Simulation summary

We ran DD-RSH-CAM with spin-orbit coupling on monoclinic O₈SnTi₃ [P2] and found that its computed DD-RSH-CAM E_g(min. direct) − E_g(fundamental) is 0.16 eV.

When hexagonal HfSc [P-6m2] is calculated with r2SCAN meta-GGA (remark: the magnetic order is undecided), the magnetization M is 0.1 Bohr magnetons per atom.

We ran r2SCAN+rVV10 on the (31-1) surface plane of monoclinic MoNbO₆Sr₂ [C2/m] and found that its surface energy γ is 1.7 J m⁻².

When SrBPO5 [P3121] is calculated with an estimate of Ce³⁺'s light (r2SCAN+U ΔSCF and a learned potential's force constants, scaled to measurement), the estimated Ce³⁺ 5d→4f emission energy is 3.90 eV.

We ran the study of adsorption in HSE06 (starting from r2SCAN's structures) on the (130) surface plane of orthorhombic copper silver sulfide (AgCuS) [Cmcm] and found that its HSE06 ΔE_ads(H) is 1.11 eV.

When tetragonal Al₅Mn₂Ti [P4/mmm] is calculated with r2SCAN meta-GGA, the formation energy per atom is -0.3 eV atom⁻¹.

We ran r2SCAN meta-GGA on tetragonal Ag₅MgSr [I-4m2] and found that its volume is 21 A^3/atom.

We ran r2SCAN meta-GGA on the (10-11) surface plane of C40 niobium disilicide and found that its vacuum work function is 4.7 eV. When NbSi2 (P6222) is measured, the work function is 4.34 eV.